Calculations on a (101)-oriented tetragonal IrNiSn₄ surface [P4/mmm, tetragonal] (thickness t = 14.5 Å) with DFT (PBEsol) yield a work function of 4.3 eV. With DFT-LDA, we obtain for monoclinic AlAsGa₃N₂P [Pm, monoclinic] a formation energy of -0.5 eV/atom. With SevenNet-0 (machine-learned potential), we obtain for monoclinic AlAu₃Pd [C2/m, monoclinic] a formation energy of -0.3 eV/atom. With r2SCAN meta-GGA, we obtain for the (11-20) surface of PbHfO3 [R-3] (11.3 Å film) an ionization energy of 6.3 eV. Calculations on triclinic AlAs₈Ga₆Ti [P1, triclinic] (intermediate pair) with DFT (PBEsol) yield an interaction energy of the pair (negative for attraction) of -0.125 eV. Calculations on Sn substituting for Al (site 3 of 3) in BaSc4Al5 [P4/mmm] (1 in 20) with DFT (PBEsol) yield a density of states within about 0.4 eV of the Fermi level of 0.638 states/eV per atom. With r2SCAN+rVV10, we obtain for a neutral Si vacancy (site 1 of 2) in SnSi3O8 [C2] (24-atom cell, from the pure elements) (remark: doubtful: it includes the strain energy of another functional's geometry) a formation energy of 16.6 eV. Calculations on neutral V(O) in monoclinic CrF₅K₂O [C2/c, monoclinic] (pure-element reservoirs, 36-atom supercell) with r2SCAN meta-GGA yield a formation energy of 1.1 eV. Calculations on MnFe3CoNi [P4mm] with MEAM (force field) yield a lowest optical phonon at the zone centre (negative if imaginary) of 81.80 cm⁻¹. Calculations on a (110)-oriented cubic Ir₂ZnZr surface [Fm-3m, cubic] (thickness t = 6.6 Å) with DFT (PBEsol) yield a surface energy of 2.2 J/m2. Calculations on the (100) surface of Sr2FeReO6 [I4/m] (5.5 Å film) with HSE06 hybrid DFT yield a net magnetic moment of 0.5 μB/atom. With TASK, we obtain for a neutral H interstitial in KGdTe2 [R-3m] (28-atom cell) a largest spin moment on one atom of 6.870 μB. Calculations on a neutral Lu vacancy (8-fold site) in Lu5Rh3 [P63/mcm] (32-atom cell, Rh-rich) with MACE-MPA-0 (machine-learned potential) yield a formation energy of 0.8 eV. With DFT (PBEsol), we obtain for a (110)-oriented cubic Br₆Cs₂Tc surface [Fm-3m, cubic] (thickness t = 11.1 Å) a work function of 5.3 eV. With r2SCAN meta-GGA, we obtain for Ga(Al) (next to 6 Al, 2 Nb, 2 Ti and 2 W) in tetragonal Al₅NbTiW [P4/mmm, tetragonal] (1 in every 20 substituted) a substitution energy of 0.2 eV. With HSE06 hybrid DFT, we obtain for a (0001)-oriented slab of Al₃Cr (thickness t ≈ 9 Å) (remark: doubtful) a work function of 4.3 eV.